Computed values

| crystal | space group | method | result |
|---|---|---|---|
| CdCaSi2O6 | #2 | r²SCAN shifted to the HSE06 gap | refractive index (589 nm, 35° from c) 1.68; refractive index n at 51° from [010] (λ = 589 nm) 1.69; refractive index at 589 nm in a direction 10° from the a axis 1.70 |
| WTeO6 | #148 | r²SCAN shifted to the HSE06 gap | RI at 589 nm (polarization ⊥ c) 2.32; refractive index along the c axis at 589 nm 2.36 |
| NpHgTl2I6 | #146 | r²SCAN+rVV10 shifted to the HSE06 gap | RI at 589 nm (polarization ⊥ c) 2.29; refractive index along the c axis at 589 nm 2.36 |
| CdS2O3·2H2O | P21/c | r²SCAN+rVV10 shifted to the HSE06 gap | refractive index (589 nm, 34° from c) 1.74; b-axis refractive index at 589 nm 1.83; refractive index at 589 nm in a direction 22° from the a axis 1.84 |